Computed values

When CrMn2Pt in P4/mmm is calculated with r2SCAN meta-GGA, the N(E) within ~0.4 eV of EF is 1.043 states/eV per atom, the spin polarisation in the vicinity of the Fermi level is 20.78 % and the largest local spin magnetic moment μ_spin is 3.955 μB.
We ran r²SCAN+SOC on a neutral Pt vacancy (4-fold site) in Sr2Pt4Si3 in C2 (36-atom cell) (remark: doubtful: the cells may differ in a second way, such as a distortion that only some of them made, so their differences needn't come from the stated change) and found that its N(E) within ~0.4 eV of EF is 0.442 states/eV per atom.
When Cu3NiSe4 in P-43m is calculated with DFT (PBEsol), the N(E) within ~0.4 eV of EF is 0.806 states/eV per atom, the Voigt–Reuss–Hill shear modulus is 13.30 GPa, the VRH Young's modulus is 34.60 GPa, the single-crystal elastic constant C11 is 49.18 GPa, the single-crystal elastic constant C12 is 18.87 GPa and the single-crystal elastic constant C44 is 12.19 GPa.
We ran r2SCAN meta-GGA on a neutral Cu-site vacancy (V_Cu) in InCu2 in Cmcm (calculated in a cell of 36 atoms) and found that its N(E) within ~0.4 eV of EF is 0.271 states/eV per atom.
We ran DFT (PBEsol) on Pd2PtZr in P4/mmm (remark: doubtful: the average over energy may be far from the value at the Fermi level itself, and can even change the other way) and found that its N(E) within ~0.4 eV of EF is 0.465 states/eV per atom.
We ran SCAN on Ca replacing Mg (Ca_Mg) (4-fold site) in Ag4YMg6 in P-6m2 (site fraction 1/18) and found that its N(E) within ~0.4 eV of EF is 0.428 states/eV per atom.
When Zr6BI12 in R-3 is calculated with r²SCAN+SOC, the N(E) within ~0.4 eV of EF is 0.169 states/eV per atom.
When ordered Sn0.125Ge0.125Si0.75 in P3m1 is calculated with DFT (PBEsol), the N(E) within ~0.4 eV of EF is 0.104 states/eV per atom.